Simulation summary

Task: estimate the DD-PBE0 result for F-doped amorphous Ga-Zn-O (one F_O, Ga:Zn = 1:1) (O site, originally CN = 3 with r(O–Ga) = 1.88, 1.88, 1.97 Å) (remark: a learned potential made the glass; not checked against measurements; one site in one model).
Answer: reaction energy Er for occupying the vacant O site from ½F₂ (charge state going from 0 to +1, electron chemical potential at the CBM, negative if downhill) -3.35 eV and reaction energy Er for occupying the vacant O site from ½F₂ (charge state going from +2 to +1, electron chemical potential at the CBM, negative if downhill) -5.35 eV

Q: What does optB88-vdW//rev-vdW-DF2 give for Ni/Si-terminated NiSi(111) with adsorbed SiI₃CH₂CHCH₂ (remark: the same calculation in rev-vdW-DF2 missed its lab check on binding energies)?
A: The harmonic Gibbs free energy of adsorption at 10 Pa and 200 °C is -0.39 eV, the harmonic Gibbs free energy of adsorption at 10 Pa and 300 °C is -0.06 eV and the harmonic Gibbs free energy of adsorption at 10 Pa and 400 °C is 0.27 eV.